| compound | case | functional | remark | mean bond length ⟨r⟩ of the stretching bonds [Å] |
|---|---|---|---|---|
| α-cristobalite SiO2(101) with 4.9 single silanols per nm² | band of the symmetric N-C stretch of CH3 bonded to N (3 modes per cell) at the reacting site after the step La-O-H* + Hf(NMe2)4 → La-O-Hf(NMe2)3* + HNMe2 (earlier: LaCp3 binds at O-H and loses Cp as CpH, then H2O replaces the grafted group's Cp with OH, releasing CpH (twice)), 1.6 nm² cell | rev-vdW-DF2 | other bonds also changed, which the equation doesn't show; the product may have lower forms | 1.458 |
| m-HfO2(-111) surface without adsorbates | band of the antisymmetric Si-C stretch of CH3 bonded to Si (mixed with the rock of CH3 bonded to Si; skeletal bend at Si bonded to two C, N and O; one mode per cell) at the reacting site after the step SiMe2(NMe2)2 → SiMe2(NMe2)* + NMe2*, 1.3 nm² supercell | GGA-PBEsol | the product may have lower forms | 1.857 |